Simulation summary

At the DD-PBE0 on HSE06 geometries level, the Mg_Si–Sc_Si complex in 4H-SiC (4H polytype, charge +1, spin 2, on the hexagonal site of Si and the quasi-cubic site of Si, about Cs symmetry, nucleus: C with 3 Si at 1.85 to 1.86 Å and 1 Mg at 2.15 Å, 6.63 Å from the atom with the most spin) (remark: the ground state is unsure) shows an isotropic ¹³C hyperfine coupling constant of 8.99 MHz, an axial component b of the carbon-13 hyperfine tensor (A∥ = a + 2b) of 9.02 MHz and a spin density integrated over the atom's Voronoi cell of 0.399 electrons.
At the r2SCAN on HSE06 geometries level, the point defect Ir_C in C (Fd-3m, no. 227) (charge 0, spin 1/2, about C3v symmetry, nucleus: C with 4 C at 1.52 to 1.55 Å, 4.01 Å from the atom with the most spin, mean of 3 alike) (remark: in a test radical the isotropic part was over 25% off the all-electron value) shows an isotropic ¹³C hyperfine coupling constant of 18.0 MHz and an axial component b of the carbon-13 hyperfine tensor (A∥ = a + 2b) of 1.49 MHz.